{"compound": "YInGa₂N₄", "space_group": "I4̄", "system": "-3.6% biaxial strain in (001), no Poisson relaxation", "method": "MS2", "calculated lowest direct band-gap energy E_dir [eV]": 1.972}